Calculated properties

| formula | case | method | remark | ⁶⁷Zn quadrupole coupling constant (C_Q) [MHz] |
|---|---|---|---|---|
| InGaZnO4 (amorphous, quench rate = 3 K/ps) | Zn atom (bonded to 5 O; 3.17 Å from the defect) at interstitial H (charge +1; as a hydroxyl; nearest metals Ga at 2.3 Å, Ga at 2.4 Å, In at 2.6 Å, Ga at 3.0 Å and Ga at 3.0 Å) | LAK on r2SCAN geometries | such values missed their lab check; a learned potential made the glass | -21.4 |